DFT results

At the PBEsol level, InScN2 in P-6m2, hexagonal (+3.6% uniaxial strain along [0001]) shows a lattice constant a of 3.690 Å, a lattice constant c of 4.814 Å, a density of 5.493 g/cm³, a mean distance to the nearest neighbour of 2.131 Å, a shortest distance from In to its first shell of neighbours of 2.131 Å and a longest distance from In to its first shell of neighbours of 2.407 Å.
According to PBEsol, Co3Sn2 in R-3m (+3% biaxial strain in the (0001) plane) has a magnetic moment of 0.3 μB/atom.
At the LAK level, W shows a density of states within about 0.2 eV of the Fermi level of 0.328 states/eV per atom, a mean Fermi velocity of 8.419 10⁵ m/s, a shear modulus (Hill average) of 156.0 GPa, a Young's modulus (Hill average) of 399.5 GPa, an elastic constant C11 of 526.3 GPa and an elastic constant C12 of 192.2 GPa. When it is measured, the shear modulus is 160.6 GPa (293 K), the Young's modulus is 390 GPa (fibre, tensile), the C11 is 501 GPa (bcc, single crystal, 298 K) and the C12 is 198 GPa (bcc, single crystal, 298 K).
According to GW (G0W0@PBE), zinc-blende CdTe in F-43m (-0.5% biaxial strain in the (110) plane) has a theoretical smallest direct gap of 1.461 eV. In experiments on unstrained CdTe (zinc blende, F-43m), the band gap is 1.5 eV.